r²SCAN run on cubic Ba7Tc8O24 (Pm-3m, no. 221) finished: largest atomic moment = 1.28 μB, magnetisation = 0.00 T, size of the spin polarisation at Fermi level = 0.00 %, lead of parallel spins over the best other order = -328 meV per magnetic atom